Within r²SCAN+rVV10, the reaction Ge-Ge + HCl → Ge-Cl + H-Ge of one molecule with one Ge-Ge bond in amorphous GeSe (at one 2.58 Å bond picked for a low transition state, with the attacked Ge bonded to 3 Se and 1 Ge, and the leaving Ge to 1 Se and 2 Ge at angles of 93° and 97° to the bond, at the transition state) (remark: a learned potential made the glass; the attacked bond doesn't fully break) is found to have a Bader charge of the attacked Ge of 0.71 e, a Bader charge of the leaving Ge of 0.45 e, a Bader charge of the molecule's Cl of -0.56 e and a Bader charge of the transferred H of 0.06 e.